First-principles data

Compound & Symmetry & System & Theory & Remark & ⁹¹Zr dipolar hyperfine term T (A∥ = a_iso + 2T) [MHz] \\
\hline
monoclinic ZrO2 & P21/c, No. 14 & Cl–Hf complex (Cl_{O}–Hf_{Zr}), charge 0, spin 1/2, on the O site with 3 Zr at a mean 2.09 Å, about C1 symmetry, nucleus: Zr with 7 O at 2.03 to 2.32 Å, 4.02 Å from the atom with the most spin & hybrid DFT (HSE06) & hardly checked against measurements for such a metal; the orbital term is left out, and may be large; the isotropic part lacks core polarization & 0.81 \\